Calculated properties

formula; symmetry; case; theory; remark; result; measured
tetragonal Al2AuZr; P4/mmm, No. 123; Zn dopant on an Al site, substituted fraction x = 1/16; PBEsol; -; substitution energy E_sub 0.4 eV; -
orthorhombic SnPd4Ba2Sb3; C222, No. 21; -; HSE06; -; near-Fermi-level density of states (DOS, window half-width ≈ 0.4 eV) 0.426 states/eV per atom; -
trigonal MoTaSi2C4; P3m1, No. 156; Sc dopant on a Mo site, substituted fraction x = 1/4; MACE-MPA-0 (machine-learned potential); -; substitution energy E_sub -1.2 eV; -
TaCo2Al; Fm-3m; Hg substituting for Al, 1 in 8; rMS-RPBEl; -; "near-Fermi-level density of states (DOS, window half-width ≈ 0.4 eV) 0.263 states/eV per atom; spin polarization near the Fermi level 93.48 %; net spin magnetic moment per cell 15 μ_B; maximum site-projected spin moment 1.064 μ_B"; -
Li2MgCoN2; R3m; -; SevenNet-l3i5 (machine-learned potential); not the ground state; bulk modulus B0 96 GPa; -
rhombohedral ZnNiPd2Sc4; R-3m, No. 166; (11-20) surface, t_film = 9.2 Å; optPBE-vdW; -; near-Fermi-level density of states (DOS, window half-width ≈ 0.2 eV) 0.925 states/eV per atom; -
B20 AlPt; -; (001) surface, t_film = 4.9 Å; MEAM (force field); doubtful; specific surface energy 1.2 J/m^2; -
Rb2CdO2; Pbcn; -; SevenNet-0 (machine-learned potential); -; V/N 22 Å^3/atom; -
tetragonal AgBa2O4; I4/mmm, No. 139; (001) surface, t_film = 6.4 Å; HSE06; -; near-Fermi-level density of states (DOS, window half-width ≈ 0.2 eV) 0.070 states/eV per atom; -
AlB2N3; -; O substituting for N in a sheet, 8.33% O; HSE06; -; IP 2.2 eV; -
orthorhombic ZrCa2O4; Pbam, No. 55; (010) surface, t_film = 4.9 Å; r²SCAN; -; IP 5.1 eV; -
AgRu5Y6; -; slab cut parallel to the (001) plane, parent-cubic {110} orientation, thickness of about 7 Å, with replacement of the outermost ruthenium by iron; PBEsol; -; workfunction 3.6 eV; -
orthorhombic Al3Au2PtZr2Hf; Amm2, No. 38; -; v2-sregTM; -; near-Fermi-level density of states (DOS, window half-width ≈ 0.4 eV) 0.423 states/eV per atom; -
rhombohedral GaTiF6; R-3, No. 148; neutral vacancy on the Ga sublattice, 32-atom supercell, referenced to the pure elements; r²SCAN; doubtful: the reference from which the result counts may be unsound; E_f 1.3 eV; -
monoclinic Sn4HfSe10; C2/m, No. 12; -; HSE06+D3(BJ); -; "calculated maximum bandgap in the neighbourhood of the Fermi energy 0.506 eV; calculated HOMO-LUMO energy gap ΔEHL 0.506 eV"; -
SOD-zinc(II) oxide; -; -; r²SCAN; -; "threshold energy for strong absorption (10 per micrometer) 3.447 eV; R at 589 nm 10.51 %; index of refraction at 589 nm 1.910; 589 nm extinction coefficient 0.264; index of refraction at 193 nm 1.835; 193 nm extinction coefficient 0.366"; ZnO (wurtzite, P63mc): refractive index = 2.008 (one of two listed values)